Computed values

Crystal & Symmetry & Method & G [GPa] & Elastic modulus [GPa] & Poisson's ratio σ & Mass density [g/cm³] & Bulk modulus (K) [GPa] & A^U \\
\hline
Ba3Ga8 & Immm & r2SCAN & 31.4 & 76.5 & 0.22 & 5.67 & 44.1 & 0.21 \\
LaYMn$_{4}$Si$_{4}$ & No. 123 & r2SCAN & 68.6 & 164 & 0.19 & 5.26 & 88.6 & 0.05 \\
SrAlGe$_{3}$ & No. 107 & r2SCAN & 22.0 & 59.1 & 0.34 & 4.99 & 62.6 & 3.4 \\
ZrTaC$_{2}$ & No. 166 & r2SCAN & 209 & 503 & 0.20 & 10.3 & 284 & 0.09 \\
MgNi$_{2}$O$_{4}$ & No. 88 & r2SCAN+U & 65.2 & 174 & 0.34 & 4.92 & 177 & 1.3 \\
Gd$_{3}$WO$_{6}$(BO$_{3}$) & No. 173 & r2SCAN & 62.5 & 162 & 0.30 & 7.84 & 134 & 0.04 \\
CaAg$_{2}$Zn$_{10}$ & No. 69 & r2SCAN & 30.3 & 80.9 & 0.34 & 7.17 & 82.0 & 1.2 \\
filled skutterudite EuFe$_{4}$Sb$_{12}$ & - & r2SCAN & 56.5 & 135 & 0.19 & 7.83 & 73.4 & 0.32 \\